Computed values

According to Meep, on r2SCAN+D4, ZnAl2 (space group P-3m1) has a WGP ER (λ = 365 nm) of 31.3 dB and a transmission of the wire grid at 365 nm of 87 %.
At the DFT (r2SCAN) level, MgSb2O4 (space group P42/mbc) shows a ΔEf of -1.91 eV per atom.
At the r2SCAN with the coupling to phonons level, Y5Ge3 (space group P63/mcm) shows a Sommerfeld constant from r2SCAN with any spin-orbit coupling correction included of 12.35 mJ/(mol K²).
According to r2SCAN+rVV10, niobium triselenide (NbSe3) (space group P2_1/m) has a G-modulus of 27 GPa and a Young's modulus E of 68 GPa. When it is measured, the Young's modulus is 250 GPa (298 K, along chain axis, vibrating reed).
At the DFT (r2SCAN) level, CuLaSi3Sr (space group Cmmm) shows a G-modulus of 61 GPa and a Young's modulus E of 146 GPa.
At the hybrid DFT (HSE06) level, AgCdInS3 (space group C222_1) shows a ΔEf of -0.63 eV per atom.
According to r2SCAN+rVV10, BaCo2N2 (space group I4/mcm) has a G-modulus of 29 GPa and a Young's modulus E of 79 GPa.
At the DFT (r2SCAN) level, Hf2N4Zr(130) (space group Cmcm) shows a surface energy γ of 1.76 J m-2.
According to r2SCAN+rVV10, romarchite (stannous oxide) has a magnetic moment per atom of 0.00 μB/atom.
According to Boltzmann equation in the hybrid HSE06, CsO2Tl (space group P6_3/mmc) (temperature: 300) has a mean phonon thermal conductivity at 300 K from Boltzmann transport with the HSE06 hybrid functional of 2.42 W m⁻¹ K⁻¹, a lowest principal lattice thermal conductivity (LTC) at 300 K from an HSE06 phonon BTE calculation of 1.78 W m⁻¹ K⁻¹, a HSE06 Boltzmann-transport lattice thermal conductivity anisotropy (highest/lowest direction) at 300 K of 1.54, a mean relative phonon linewidth at 300 K (BTE, HSE06) of 7.70 % and a relative coherence contribution to the lattice thermal conductivity at 300 K (BTE, HSE06) of 13.00 %.
According to DFT (r2SCAN), B2La3N4 (space group Immm) has a magnetic moment per atom of 0.00 μB/atom.
At the r2SCAN+rVV10 level, CoCuSc2Sn2 (space group Pmc2_1) shows a maximum atomic magnetic moment μ_max of 1.46 μB, a magnetisation μ0M of 0.00 T, an absolute DOS spin polarization at EF of 0.00 % and an energy gain of the FM state over the most stable alternative spin configuration of -53 meV per magnetic atom.
At the DFT (r2SCAN) level, Ti2GaC MAX phase (space group P63/mmc) shows a magnetic moment per atom of 0.00 μB/atom.
At the hybrid DFT (HSE06) level, AuKS2 (space group P4/mbm) shows a calculated electronic band gap of 1.98 eV.
According to DFT (r2SCAN), MnNiSi (space group P6_3/mmc) has a ΔEf of -0.46 eV per atom.
At the DFT (r2SCAN) level, tetragonal silicon disulfide shows a G-modulus of 22 GPa and a Young's modulus E of 53 GPa.
According to r2SCAN+rVV10, stannite Cu2CdSiTe4 (space group I-42m) has an average volume per atom of 27.6 Å^3/atom.
At the revTPSS level, MoPd7 (space group I4/mmm) shows a ΔEf of -0.08 eV per atom.
At the r2SCAN+rVV10 level, HgSSeZn (space group R3m) shows a D_calc of 6.55 g/cc, a decomposition energy ΔEd (compound minus competing phases) of 84 meV/atom and an atomisation energy per atom of 2.58 eV per atom.
At the DFT (r2SCAN) level, TiTa3 (space group Amm2) shows a G-modulus of 53 GPa and a Young's modulus E of 146 GPa.
At the hybrid DFT (HSE06) level, LiNb2O5 (space group P1) shows a magnetic moment per atom of 0.00 μB/atom.
At the full matrix elements in PBEsol, on HSE06's bands level, calcite-type gallium borate (carriers: electrons) shows a full-matrix-element electron mobility of 62 cm²/(V s).
According to r2SCANh, zircon-type dysprosium arsenate (remark: 4f levels left out) has a calculated min. direct gap of 5.91 eV and a calculated electronic band gap Eg with SOC included of 5.91 eV.
At the PBEsol, with HSE06's band energies level, NaO6RbTa2 (space group P4/mmm) shows a weighted hole mobility μ(m*_DOS/me)^(3/2) of 110 cm²/(V s) and an ab-plane hole mobility μh for tetragonal, trigonal or hexagonal symmetry of 5 cm²/(V s).
At the DFT (r2SCAN) level, Hf3NZn(011) (space group Cmcm) shows an electron work function of 3.72 eV.
According to r2SCAN+rVV10, N8NbTi7 (space group Fm-3m) has a ΔEf of -1.92 eV per atom.
According to DFT (r2SCAN), CrTi2Se4 (space group C2/m) has a ΔEf of -1.19 eV per atom.
According to AMSET without the carriers' screening of phonons (r2SCAN's bands fitted to HSE06's, with spin-orbit coupling), chalcopyrite magnesium germanium phosphide has a POP share of the total electron scattering rate at 600 K (pure crystal) of 94 %, an n-type power factor anisotropy at 600 K (AMSET, best-axis peak over worst-axis value at the same doping) of 1.4, a maximum n-type power factor along the best axis at 600 K (AMSET) of 36.6 μW/(cm K²), an electrical conductivity at an electron concentration of 10¹⁹ cm⁻³ and 600 K (AMSET) of 101 S/cm and a μn from AMSET at 600 K and 10¹⁹ electrons/cm³ of 63 cm²/(V s).
According to r2SCAN+rVV10, Hg3Te2Br2 (space group I213) has a magnetic moment per atom of 0.00 μB/atom.
According to r2SCAN+rVV10, AgErTe2(100) (space group P-42_1m) has a surface energy γ of 0.63 J m-2.
According to r2SCAN+rVV10, Al2Ni5Zn (space group Pbam) has a D_calc of 7.67 g/cc, a decomposition energy ΔEd (compound minus competing phases) of -4 meV/atom, an atomisation energy per atom of 4.67 eV per atom and a N(EF) of 0.26 per eV per atom.
According to hybrid DFT (HSE06), BaO3Zn2 (space group Immm) has a calculated min. direct gap of 3.72 eV and a calculated electronic band gap Eg with SOC included of 3.16 eV.